At the r2SCAN meta-GGA level, the 193Ir Mössbauer spectrum of ZrRuIrSn [#119] shows a Mössbauer quadrupole splitting of iridium of 1.25 mm/s, a V_zz(Ir) of 8.08 ×10²¹ V/m² and a η of the EFG at Ir of 0.00.

At the r2SCAN meta-GGA level, the 193Ir Mössbauer spectrum of Co2IrSi [#216] shows a Mössbauer quadrupole splitting of iridium of 0.01 mm/s, a V_zz(Ir) of 0.049 ×10²¹ V/m² and a η of the EFG at Ir of 0.00.

According to HSE06 hybrid DFT, a native Hf interstitial (Hf_i) in CdI2-type HfSe2 (remark: further charges may be stable) has a (+/2+) charge transition level above the VBM of 1.13 eV, a (+/2+) charge transition level below the CBM of 0.05 eV, a (0/+) charge transition level above the VBM of 1.17 eV and a (0/+) charge transition level below the CBM of 0.01 eV.

At the HSE06 with spin–orbit coupling level, holes in MgZn4S5 [P3m1] shows a Seebeck coefficient at 600 K and a carrier concentration of 1e+18 cm⁻³ of 628 uV/K, a Seebeck coefficient at 600 K and a carrier concentration of 1e+19 cm⁻³ of 431 uV/K, a Seebeck coefficient at 600 K and a carrier concentration of 1e+20 cm⁻³ of 244 uV/K and a Seebeck coefficient at 600 K and a carrier concentration of 1e+21 cm⁻³ of 102 uV/K.

According to r2SCAN meta-GGA, Cr2VS4 [#12] has a largest gap in the phonon spectrum of 19 1/cm.

At the r2SCAN meta-GGA level, Sr5Sn2As [#140] shows a n(As 4p) per atom summed over filled states of 4.9 and a centre of gravity of the occupied As 4p states with respect to the top of the valence band of -1.84 eV.

At the r2SCAN+rVV10 with HSE06 band edges level, the tetragonal Bi2OS2(001)/trigonal La2O3(0001) heterojunction shows a valence band step from La2O3 to Bi2OS2 of 1.19 eV and a conduction band step from La2O3 to Bi2OS2 of -3.42 eV.

At the r2SCAN with spin–orbit coupling level, conduction-band electrons in BaCaAlF7 [#13] shows a Seebeck coefficient at 600 K and a carrier concentration of 1e+18 cm⁻³ of -503 uV/K, a Seebeck coefficient at 600 K and a carrier concentration of 1e+19 cm⁻³ of -307 uV/K and a Seebeck coefficient at 600 K and a carrier concentration of 1e+20 cm⁻³ of -130 uV/K.

According to r2SCAN with spin–orbit coupling, HfGeTe [#129] (remark: The undoped crystal's own electrons and holes change the coefficient by 10 μV/K or more up to 10²¹ per cm³ at 300 K, up to 10²¹ at 600 K and up to 10²¹ at 900 K, and the second set's often at heavier doping and lower temperature too. Those values, of which some even have their sign reversed, hang on the overlap, and on giving electrons and holes the same relaxation time. r2SCAN can close a real gap. HSE06 gives these bands no gap) has a Seebeck coefficient S (undoped, DOS scattering, 300 K) of 4 uV/K.

According to r2SCAN+rVV10, BiMnIn2S6 [#11] has a mean vibrational frequency of 188 1/cm, a Debye temperature from the mean phonon frequency of 360 K, a largest gap in the phonon spectrum of 24 1/cm, an energy of zero-point lattice vibrations of 34.9 meV/atom and a specific isochoric heat capacity c_v at T = 298 K of 0.335 J g⁻¹ K⁻¹.

At the r2SCAN meta-GGA level, Hf4CoAu [#123] shows a magnitude of the Au quadrupole coupling constant of 273 MHz and a highest NQR transition frequency for Au of 137 MHz.

At the r2SCAN+rVV10 and r2SCAN level, Ag2Al2TeSe3 [#5] shows a polaron effective mass m_p* (holes) of 0.65 mₑ.

At the r2SCAN+rVV10 level, MgHgI2 [#166] shows a magnitude of the Hg quadrupole coupling constant of 6.55 MHz and a highest NQR transition frequency for Hg of 3.28 MHz.

At the r2SCAN with spin–orbit coupling level, conduction-band electrons in 19H-SiC [#156] shows a Seebeck coefficient at 600 K and a carrier concentration of 1e+18 cm⁻³ of -558 uV/K, a Seebeck coefficient at 600 K and a carrier concentration of 1e+19 cm⁻³ of -361 uV/K, a Seebeck coefficient at 600 K and a carrier concentration of 1e+20 cm⁻³ of -177 uV/K and a Seebeck coefficient at 600 K and a carrier concentration of 1e+21 cm⁻³ of -53 uV/K.

According to r2SCAN meta-GGA, Tm2Co7B3 [#191] has a plasma energy ħω_p of 2.22 eV, an rms Fermi velocity ⟨v_F²⟩^(1/2) of 2.39 ×10⁵ m/s, a product of resistivity and mean free path of 27.7 ×10⁻¹⁶ Ω m², a minimum plasma frequency of 1.87 eV, a maximum plasma frequency of 2.80 eV and a ρ_0λ along the best axis of 22.7 ×10⁻¹⁶ Ω m².

At the r2SCAN meta-GGA level, V5Co [#65] shows an average spin moment per Co atom including induced moments of 0.71 μB.

According to r2SCAN with HSE06 band edges, Zn-site Gd (Gd_Zn) in Zn3Se2S [#9] (4a position with (x, y, z) = (0, 0.08, 0)) (remark: 4f levels left out) has a (0/+) charge transition level above the VBM of 2.65 eV and a (0/+) charge transition level below the CBM of 0.03 eV.

According to r2SCAN meta-GGA, the 193Ir Mössbauer spectrum of Ac2AgIrO8 [P-1] has a Mössbauer quadrupole splitting of iridium of 2.63 mm/s, a V_zz(Ir) of 16.1 ×10²¹ V/m² and a η of the EFG at Ir of 0.59.

According to HSE06 with spin–orbit coupling, free holes in CsVO3 [#57] (remark: The holes are so heavy that they may hop rather than move in bands, which the calculation assumes) has a Seebeck coefficient at room temperature and a carrier concentration of 1e+18 cm⁻³ of 810 uV/K, a Seebeck coefficient at room temperature and a carrier concentration of 1e+19 cm⁻³ of 612 uV/K, a Seebeck coefficient at room temperature and a carrier concentration of 1e+20 cm⁻³ of 414 uV/K and a Seebeck coefficient at room temperature and a carrier concentration of 1e+21 cm⁻³ of 218 uV/K.

At the r2SCAN meta-GGA level, Ba5Sr [#123] shows a first-neighbor distance r(Ba–Sr) of 4.33 angstrom and a d_NN(Ba–Ba) of 4.44 angstrom.

According to r2SCAN with HSE06 band edges, Ce on Na's site in Na3SbO3 [I-43m] has a (2+/3+) charge transition level above the VBM of 0.21 eV.

According to r2SCAN with HSE06 band edges, Ba-site La (La_Ba) in Ba2Hf3O8 [#12] (growth conditions giving the lowest defect formation energy) (remark: further charges may be stable) has a defect formation enthalpy with the Fermi energy at midgap of -1.60 eV.

According to r2SCAN meta-GGA, ZrAuZn11 [#12] has a magnitude of the Au quadrupole coupling constant of 112 MHz and a highest NQR transition frequency for Au of 61.5 MHz.

At the r2SCAN+rVV10 level, P4/mmm Ba2Nb5O9(001) on P-43m Cu3NbSe4(100) (remark: this method failed a lab check: work of separation) shows an interface separation energy of 0.97 J m-2.